ZrCl2⁺ + Cl + 2e⁻ channel in electron ionization of gaseous ZrCl3 / PBE0-D3(BJ)//ωB97X-D3(BJ) (remark: not checked against measurements) / thermochemical reaction threshold ΔE(0 K) 12.44 eV
amorphous InGaZnO4 of low density (5.53 g/cm³), Zn atom (bonded to 4 O at 1.96 to 2.26 Å), defect-free, quenched sample 4 / r²SCAN (remark: such values missed their lab check; a learned potential made the glass) / ⁶⁷Zn quadrupole coupling constant (C_Q) 30.1 MHz / EFG tensor asymmetry 0.27
tantalum trialuminide (Al3Ta) (space group I4/mmm), randomly distributed Al vacancies, D0₂₂ structure, 6.2 defects per 100 lattice sites, i.e. 8% of the Al sublattice / PBEsol / minimum Ta–Ta nearest-neighbor distance 3.61 Å / closest Ta···Al contact 2.58 Å / minimum Al–Al nearest-neighbor distance 2.62 Å
formation of IrH2(OH)(CO)3 from IrH(CO)3 and H2O by gas-phase oxidative addition / ωB97M-V//ωB97X-D3(BJ) (remark: this method missed its lab check on transition metals' reaction enthalpies) / enthalpy change of the reaction at 298 K 5.9 kJ mol⁻¹ / Gibbs free energy of the products relative to the reactants at 100 °C and 1 bar 62.5 kJ mol⁻¹ / Gibbs free energy of the products relative to the reactants at 200 °C and 1 bar 77.7 kJ mol⁻¹ / Gibbs free energy of the products relative to the reactants at 300 °C and 1 bar 92.8 kJ mol⁻¹ / Gibbs free energy of the products relative to the reactants at 400 °C and 1 bar 107.7 kJ mol⁻¹
hydroxylated monoclinic ZrO2(-111), with 4.5 bridging OH per nm², loss peak (mostly the O-H stretch of OH bonded to two Zr; the higher in wavenumber of 2 such) in the infrared difference spectrum (after less before, reacting groups only, field normal to the surface, 20 cm-1 line width) of the step O-H* + MoO2Cl2 → O-MoO2Cl* + HCl, 1.3 nm² cell / r²SCAN+rVV10 (remark: not checked against measurements; the product may have lower forms) / per-cell reduction in infrared intensity IIR, from peak height as a single-line equivalent 18 km/mol
Al-doped stepped Ir(211) (one dopant atom on the Ir site 2.2 Å below the surface) / r²SCAN+rVV10 on rescaled rev-vdW-DF2 geometries (remark: the same calculation in rev-vdW-DF2 missed its lab check on pure metals) / E_sub (Al replacing Ir, solid Al and Ir as references) -2.04 eV / energy change on moving the impurity to this site from an equivalent site 4.6 Å below the surface -0.61 eV
bulk SiGe (F-43m) in which 0.926% of the germanium sites are occupied by aluminum (impurity density 2.2×10²⁰ cm⁻³), ordered alloy phase, periodic dopants in the neutral charge state, lattice vectors of the r2SCAN-relaxed undoped host / r²SCAN (remark: not checked against measurements) / SOC correction to EV − EF in a rigid-band model of the pristine host at equal hole density 0.051 eV
gas-phase dissociation TeCl(OiPr) → Te(OiPr) + Cl / PBE0-D3(BJ)//ωB97X-D3(BJ) (remark: not checked against measurements) / bond cleavage energy at 0 K 2.76 eV
the gas-phase ion-pair formation e⁻ + GeH2(OH)2 → GeH2(OH)⁺ + OH⁻ + e⁻ / ωB97M-V//ωB97X-D3(BJ) (remark: not checked against measurements) / thermochemical reaction threshold ΔE(0 K) 10.18 eV
reaction Si(SiH3)2(OH)-SiH3 + HF (Si-Si cleavage, aqueous, Si cluster model), extra explicit waters: 4, etchant: 1 M, mechanism: associative / ωB97M-V/C-PCM//B3LYP-D4 (remark: this method missed its lab check) / Gibbs free energy of activation ΔG‡ at 25 °C for the greatest climb from the reactants or any previously reached minimum 103.9 kJ mol⁻¹ / log10 of the Eyring rate constant per bond (s⁻¹) at 25 °C and 1 M etchant -5.4
CH2CHCH* ⟶ CH2CHC* + H* at the Si-terminated (011) facet of PtSi (lattice constants b < a < c) / rev-vdW-DF2 / r(C···H) of the scissile bond in the transition structure 1.79 Å / absolute value of the transition-state imaginary frequency, frozen slab 689 cm⁻¹ / q_ads(TS), net Bader charge -1.24 e / zero-point energy contribution to the forward activation barrier -0.15 eV
NH3/Cu2O(111) adsorption system with a bare substrate, associative (non-dissociative) adsorption at 0.81 nm⁻² / RPA@PBEsol//r²SCAN+rVV10 / adsorption energy (negative if bound) -1.61 eV
hydroxylated (0001) surface of α-Al2O3 at a bridging OH coverage of 15.3 nm⁻², band of the bend of OH bonded to two Al (the 3rd highest in wavenumber of 3 such; one mode per cell) at the reacting site before the step O-H* + HfCl4 → O-HfCl3* + HCl, 1.4 nm² surface cell / PBEsol (remark: such values missed their lab check in r2SCAN+rVV10; less sure, as it couples to atoms that were held) / harmonic normal-mode frequency 736 cm⁻¹
non-crystalline SiO2 with 4.1 surface OH groups per square nanometer, reaction Ru(tmm)(CO)3 → Ru(tmm)(CO)2* + CO (Ru(tmm)(CO)3 = tricarbonyl(trimethylenemethane)ruthenium) at a full inhibitor layer of trimethoxy(propyl)silane (bound by Si(nPr)(OMe)3 + H* → SiC5H13O2* + CH4O; 2.8 per nm²), less one molecule per cell,, cell footprint 1.45 nm², gas pressure set to 10 Pa / transition-state theory on HSE06-D3(BJ)//r²SCAN+rVV10 (remark: not checked against measurements; an unconfirmed saddle; one patch of a glass that a learned potential made; the separated products may be too high; the slab has a lower form; with estimated vibrations) / log10 of the net rate per site in s⁻¹ at 150 °C, for this reaction in the absence of competing ones -15.6 / log10 of the net rate per site in s⁻¹ at 250 °C, for this reaction in the absence of competing ones -13.0 / log10 of the net rate per site in s⁻¹ at 350 °C, for this reaction in the absence of competing ones -11.2
amorphous gallium zinc oxide with an atomic Ga:Zn ratio of 5:1, O atom (bonded to 3 Ga; 3.20 Å from the defect) at interstitial H (charge -1; as a hydroxyl; nearest metals Ga at 2.3 Å, Zn at 2.8 Å, Ga at 3.0 Å, Ga at 3.1 Å and Ga at 3.1 Å) / HSE06 on r²SCAN geometries (remark: such values missed their lab check; a learned potential made the glass; metals trap two of the electrons, and in HSE06 such forms are almost never as stable as charge +1) / oxygen-17 quadrupolar coupling C_Q 5.24 MHz
H + Rb system (two neutral atoms in free space), lowest-lying state found, classical elastic scattering, repulsive part of the interaction, vs. relative kinetic energy / scalar-relativistic Hartree-Fock (remark: not checked against measurements) / σm at 100 eV 1.10 Å² / σm at 300 eV 0.460 Å² / σm at 1000 eV 0.151 Å² / σm at 3000 eV 0.0479 Å²